First-principles data

When the vacancy–boron complex (V_C–B_Si) in 4H-SiC (4H polytype, charge 0, spin 1/2, on the hexagonal site of C and the quasi-cubic site of Si, about Cs symmetry, nucleus: C with 4 Si at 1.88 Å, 1.88 Å from the atom with the most spin, mean of 2 alike) is calculated with DD-PBE0 on HSE06 geometries, the carbon-13 contact hyperfine coupling is 11.4 MHz, the axial component b of the carbon-13 hyperfine tensor (A∥ = a + 2b) is 3.43 MHz and the net unpaired spin inside the atomic Voronoi polyhedron is 0.036 electrons.